silicon monophosphide, 2D sheet, in-plane εxx = εyy = -2% by HSE06@PBE => electron affinity 3.57 eV
Mo1 Se1 Te1, 2D sheet, in-plane εxx = εyy = -0.75% by LDA (remark: doubtful) => electron affinity 4.98 eV
zirconium tin sulfide (ZrSnS4), 2D sheet, uniaxially strained in-plane by +2.4%, normal to a shortest lattice vector, remaining dimensions unchanged by GGA-PBEsol => electron affinity 6.34 eV
chromium phosphorus tetrasulfide, 2D sheet by rSCAN => electron affinity 4.88 eV
germanium(II) selenide, 2D sheet, +2.4% uniaxial strain along the shortest lattice vector by WC => electron affinity 3.61 eV
tungsten molybdenum sulfide (WMoS4), 2D sheet, in-plane εxx = εyy = +1.5% by HSE06@PBE => electron affinity 3.83 eV
indium gallium telluride (InGaTe2), 2D sheet by r²SCAN => electron affinity 3.82 eV
Bi1 S3 Sb1, 2D sheet by LDA (remark: doubtful) => electron affinity 5.27 eV
boron nitride, 2D sheet, in-plane εxx = εyy = +1% by LDA => electron affinity 1.65 eV
Ge1 Rh1 Sn1 Te6 V1, 2D sheet, in-plane εxx = εyy = +2.4% by PBEsol+U (remark: doubtful) => electron affinity 4.47 eV
BiSbSeTe2, sheet, +3% uniaxial strain along a shortest lattice vector by GGA-PBEsol => electron affinity 4.69 eV
S1 Se1 Zr1, 2D sheet by HSE03 (remark: doubtful) => electron affinity 4.97 eV
S2 Se1 Te1 Zr2, 2D sheet, in-plane εxx = εyy = +3% by BLYP (remark: doubtful) => electron affinity 4.67 eV
cadmium diiodide, 2D sheet by HSE => electron affinity 3.61 eV
S3 Se1 Ti2, 2D sheet, +2% uniaxial strain along the shortest lattice vector by LDA => electron affinity 6.11 eV
S7 Se1 Sn3 Zr1, 2D sheet by AM05 => electron affinity 5.86 eV